First-principles data

* CuNiO2 (C2/m), biaxial ε_∥ = -0.5%, (001) plane: GGA-PBEsol min. optical phonon freq. at Γ (imag. as negative) 123.6 1/cm
* InGa3P3Sb (R3m), +0.5% biaxial strain in the (0001) plane: GGA-PBEsol min. optical phonon freq. at Γ (imag. as negative) 42.25 1/cm
* Sr2CdBi2 (Cmc21), on the lattice of Sr2MgBi2: PET-OMat-S (machine-learned potential) min. optical phonon freq. at Γ (imag. as negative) 39.60 1/cm
* MgTaIr2 (Fm-3m): r²SCAN min. optical phonon freq. at Γ (imag. as negative) 103.3 1/cm